Calculated properties

* (001)-oriented silicon (2×1 surface, bare apart from the active site), band of the bend of SnH bonded to three Si (2 modes per cell) at the reacting site before the step Cl* + H* → HCl(g) (at neighbouring atoms of two dimers in one row (Si-Cl and Sn-H)), 2.4 nm² surface cell: GGA-PBEsol (remark: not checked against measurements; rough, from few k-points) infrared intensity (per cell, summed over both in-plane directions) 480 km/mol
* alpha-cristobalite SiO2 (101) surface carrying 4.9 × 10¹⁴ single silanols/cm², band of the O-H stretch of OH bonded to Hf (the highest in wavenumber of 3 such; one mode per cell) at the reacting site before the step Hf-O-H* + HfCl4 → Hf-O-HfCl3* + HCl (earlier: HfCl4 binds at O-H and loses Cl as HCl, then H2O replaces the grafted group's Cl with OH, releasing HCl (three times)), 1.6 nm² surface cell: GGA-PBEsol (remark: not checked against measurements) infrared intensity (per cell, field normal to the surface) 110 km/mol